Simulation summary

formula	symmetry	method	remark	result
LuMnNO	P4/mmm	PET-OMat-S (machine-learned potential)	not the ground state	lowest optical phonon frequency at Γ (imaginary shown as negative) 131.2 cm-1
SrSc2O4	Ama2	r2SCAN	-	volume 17.0 A^3/atom
ZnSr2Se2F2	P-4m2	WC	-	CBM effective mass 0.26 mₑ
Co4Al4SiGe	C2/m	LDA	doubtful: it includes the strain energy of another functional's geometry	Co2Al2Si–Co2Al2Ge mixing energy (P-3m1 endmembers as reference) 1.069 meV atom⁻¹